{"compound": "cubic ordered Ga0.75Al0.25N", "space_group": "P-43m", "system": "temperature: 300, mass of: Al, mass: 69.7", "method": "Boltzmann equation in r2SCAN, with Al's mass set to 69.7", "share of the lattice thermal conductivity that is tunnelling between modes at 300 K by the Boltzmann equation in r2SCAN, with one element's mass changed [%]": 0.50, "share of the heat-carrying phonons' scattering that is by four-phonon collisions at 300 K by the Boltzmann equation in r2SCAN, with one element's mass changed [%]": 5.4, "free path beyond which half of the heat is carried at 300 K by the Boltzmann equation in r2SCAN, with one element's mass changed [nm]": 247.5, "lattice thermal conductivity along a at 300 K by the Boltzmann equation in r2SCAN, with one element's mass changed [W/(m K)]": 188.96, "lattice thermal conductivity along b at 300 K by the Boltzmann equation in r2SCAN, with one element's mass changed [W/(m K)]": 188.96, "lattice thermal conductivity along c at 300 K by the Boltzmann equation in r2SCAN, with one element's mass changed [W/(m K)]": 188.96}
{"compound": "tetragonal ordered Hg0.5Cd0.5Se", "space_group": "P-4m2", "system": "temperature: 300, mass of: Se, mass: 32.1", "method": "Boltzmann equation in r2SCAN+rVV10, with Se's mass set to 32.1", "share of the lattice thermal conductivity that is tunnelling between modes at 300 K by the Boltzmann equation in r2SCAN, with one element's mass changed [%]": 13.17, "share of the heat-carrying phonons' scattering that is by four-phonon collisions at 300 K by the Boltzmann equation in r2SCAN, with one element's mass changed [%]": 47.8, "free path beyond which half of the heat is carried at 300 K by the Boltzmann equation in r2SCAN, with one element's mass changed [nm]": 5.0, "lattice thermal conductivity along a at 300 K by the Boltzmann equation in r2SCAN, with one element's mass changed [W/(m K)]": 0.87, "lattice thermal conductivity along b at 300 K by the Boltzmann equation in r2SCAN, with one element's mass changed [W/(m K)]": 0.87, "lattice thermal conductivity along c at 300 K by the Boltzmann equation in r2SCAN, with one element's mass changed [W/(m K)]": 0.54}